DFT results

bare Ru(0001) surface, reaction AlEt3 → AlEt2* + Et* (AlEt3 = triethylaluminium) at a full inhibitor layer of aniline (bound by aniline → C6H6N* + ½ H2; 1.9 per nm²), surface cell area 1.57 nm²
functional: optB88-vdW//r²SCAN+rVV10
remark: not checked against measurements
reaction energy to the adsorbed products, relative to the separated reactants: -2.07 eV